solid Nb(C5H15N2Si)2(NHtBu)(NtBu) (C5H15N2Si has SMILES CN(C)[N-][Si](C)(C)C), molecular crystal, space group P21/c, 4 formula units per primitive cell, an ordered model of a disordered crystal
functional: rev-vdW-DF2
⟨Nb–N⟩: 2.104 Å
smallest intermolecular H–H separation: 2.13 Å
shortest intermolecular d(C···H): 2.81 Å
smallest intermolecular C–C separation: 3.48 Å